We ran DFT-PBEsol on LaFe4Al8 (space group I4/mmm, tetragonal) and found that its resistivity at 300 K is 56.0 μΩ cm. We ran r2SCAN+rVV10 and r2SCAN on wurtz-stannite Ag2CdSnS4 and found that its elastic constant (C44) is 10.7 GPa, its elastic constant (C55) is 10.7 GPa and its elastic constant (C66) is 10.0 GPa. When BiFeSbO6 (space group P312) (at 600 K) is calculated with r2SCAN+U (remark: metallic, and in good metals electrons carry most of the heat; the lattice part leaves out scattering by electrons, so may be too high), the lattice thermal conductivity (a) is 2.9 W/(m K), the lattice thermal conductivity (b) is 2.9 W/(m K) and the lattice thermal conductivity (c) is 2.2 W/(m K). When tetragonal AgGaS2 is calculated with DFT (r2SCAN), the electron Frohlich coupling is 0.403, the electron polaron binding is 15 meV, the electron polaron mass is 0.19 m_e, the hole Frohlich coupling is 0.843, the hole polaron binding is 32 meV and the mean longitudinal polar phonon is 38 meV. We ran r2SCAN+rVV10 on AgTe3 (space group Im-3m, cubic) and found that its formation energy is -0.02 eV/atom. When NiAs-type TiS is calculated with DFT (r2SCAN), the mean phonon frequency (Ti) is 217 cm-1 and the mean phonon frequency (S) is 302 cm-1. When HgIn2S4 (space group Fd-3m, cubic) is calculated with DFT (r2SCAN), the rms displacement along one axis at 298 K (Hg) is 0.139 Å, the rms displacement along one axis at 298 K (In) is 0.114 Å and the rms displacement along one axis at 298 K (S) is 0.102 Å. When CuRuF7 (space group Imma, orthorhombic) is calculated with DFT (r2SCAN), the calculated band gap is 1.02 eV. We ran DFT (r2SCAN) on SiTe (space group Cmc21, orthorhombic) and found that its powder d is 266 pm/V, its largest d with pump and harmonic polarised alike is 555 pm/V and its Miller ratio is 0.294 pm/V. We ran HSE06 + SOC on electrons in Rb2LiPO4 (space group Cmc21) and found that its highest power factor over relaxation time (300 K) is 2.8 ×10¹⁰ W/(m K² s), its highest power factor over relaxation time (600 K) is 7.9 ×10¹⁰ W/(m K² s) and its highest power factor over relaxation time (900 K) is 14 ×10¹⁰ W/(m K² s). When electrons in the conduction band of Rh2UO6 (space group P42/mnm, tetragonal) is calculated with r2SCAN + SOC (remark: The undoped crystal's own electrons and holes change the coefficient by 10 μV/K or more up to 10¹⁸ per cm³ at 300 K, up to 10²⁰ at 600 K and up to 10²¹ at 900 K, and the second set's often at heavier doping and lower temperature too. Those values, of which some even have their sign reversed, hang on the gap, and on giving electrons and holes the same relaxation time. r2SCAN usually makes a gap too narrow. HSE06 gives these bands a gap of 1.95 eV; The electrons are so heavy that they may hop rather than move in bands, which the calculation assumes), the highest power factor over relaxation time (300 K) is 5.5 ×10¹⁰ W/(m K² s), the highest power factor over relaxation time (600 K) is 3.5 ×10¹⁰ W/(m K² s) and the highest power factor over relaxation time (900 K) is 0.22 ×10¹⁰ W/(m K² s). When Cs5Nb2S4Cl9 (space group Immm) (at 300 K) is calculated with r2SCAN+rVV10, the frequency below which heat is carried (50%) is 24 cm-1 and the frequency below which heat is carried (90%) is 56 cm-1.